DFT results

silanol-terminated SiO₂(101) in the α-cristobalite structure, αOH = 4.9 OH/nm² (single silanols only), reaction O-SiMe3* + H → O-SiMe2(CH2)* + H2 (hydrogen abstraction by a radical; following O-H* + SiMe3(NMe2) → O-SiMe3* + HNMe2; the grafted Si is bonded to one O of the surface), in-plane supercell area 1.63 nm²; RPBE//r2SCAN+rVV10 (remark: not checked against measurements); adsorption energy before reaction (negative if bound): 0.05 eV; reaction energy with both reactants and products at infinite separation: -0.18 eV; ΔE_rxn from the separated reactants to the adsorbed products, prior to desorption: -0.18 eV; energy of desorption of the gaseous product: 0.00 eV
H/Si(110) surface, H-covered everywhere but the reaction site, reaction Ge2H6(g) → GeH3* + GeH3* (dissociative adsorption; GeH3 goes to the Si atom and GeH3 to the Ge atom) at two bonded surface atoms (bare Si and bare Ge), in-plane supercell area 1.25 nm²; HSE06-D3(BJ)//r2SCAN+rVV10 (remark: not checked against measurements); adsorption energy before reaction (negative if bound): -0.67 eV; energy of reaction from isolated reactants to product, at the best site identified: -2.50 eV
Si(100)-(2×1), with one H on each dimer atom, etch step (*Si)2SiF2 + HF(g) → (*Si)SiF3 + *SiH (HF breaking the Si-Si back bond; once the site has reacted with 1 HF), 1.18 nm² cell; r2SCAN+rVV10 (remark: not checked against measurements); adsorption energy before reaction (negative if bound): -0.30 eV; product energy with respect to the separated reactants: -1.29 eV
β-Si₃N₄(0001) with NH₂ and NH coverages of 6.0 and 6.0 nm⁻², etch step (*N)2TiF2 + H2O(g) → (*N)TiF2(OH) + *NH (H2O breaking the Ti-N back bond; once the site has reacted with 1 HF; Ti in place of the reacting Si atom; the site also has a dative bond to *NH2), A_cell = 1.50 nm²; r2SCAN+rVV10 (remark: not checked against measurements); reactant adsorption energy (negative if bound): -0.54 eV; energy of reaction (infinitely separated reactants to product): -0.33 eV